Simulation summary

r²SCAN run on YAl3N4 (space group Cm, monoclinic), substitutional sodium impurity at the aluminum site (NaAl), ordered-alloy cell, site 2a, N coordination number 4, mean interatomic distance to these N atoms 1.95 Å (remark: this charge state isn't settled) finished: nearest-neighbour Na–N distance, charge state +4 = 2.25 angstrom, off-center distance of the Na dopant, charge state +4 = 1.73 angstrom, nearest-neighbour Na–N distance, charge state +1 = 2.18 angstrom, off-center distance of the Na dopant, charge state +1 = 0.65 angstrom